Simulation summary

Bi1 K1 Sn1 in R3m
functional: r2SCAN meta-GGA
density: 5.22 g/cm³
energy above competing phases: -25 meV/atom
cohesive energy: 2.49 eV/atom

MnRh2O4 in P2/m
functional: r2SCAN+U
largest atomic moment: 4.17 μB
magnetisation: 0.00 T
lead of parallel spins over the best other order: -17 meV per magnetic atom

Si1 Te3 Tl2 in P-1, temperature: 600, bands: hse06, carriers: electrons, doping: 19
functional: r2SCAN's bands fitted to HSE06's (with spin-orbit coupling)
band gap of the bands used, in HSE06 with spin-orbit coupling: 1.02 eV

Al1 Ge2 Ta5 in I4/mcm, wavelength: 1240, thickness: 10
functional: r2SCAN meta-GGA
least plasma energy over polarisations: 2.40 eV
ratio of the second-greatest to the greatest of the three principal plasma energies: 0.92
reflectance at 1240 nm: 63 %
plasmonic quality −ε1/ε2 at 1240 nm: 0.00
lightness L*: 76
redness a*: -1

Y4ZrRuRhN in I4mm, (001) surface
functional: r2SCAN meta-GGA
surface energy: 0.80 J/m²

Ag2Zn2Fe(PO4)3 in P21
functional: r2SCAN+U
density: 4.05 g/cm³
energy above competing phases: 30 meV/atom

ZnSc8Hf3Zr4N16 in R-3m
functional: r2SCAN meta-GGA
magnetic moment: 0.00 μB per atom

thorium monophosphide in Fm-3m
functional: r2SCAN, from the Fermi surface
mean plasma frequency: 5.68 eV

La2P3N7 in P-421m
functional: HSE06 hybrid DFT
computed least direct gap: 4.47 eV

Fe3 Li1 Te4 in P-43m
functional: r2SCAN meta-GGA
magnetic moment: 0.38 μB per atom

Zr4Al5C7 in P63/mmc
functional: r2SCAN+rVV10
contrast of the reflectance between polarisations at 633 nm: 20 points

Lu2Y2C3 in I213, temperature: 600, bands: hse06, carriers: holes, doping: 19
functional: derived from AMSET without the carriers' screening of phonons (r2SCAN's bands fitted to HSE06's, with spin-orbit coupling), and from the phonons' Boltzmann equation (r2SCAN)
peak figure of merit with holes at 600 K for the lattice scaled from 300 K: 0.5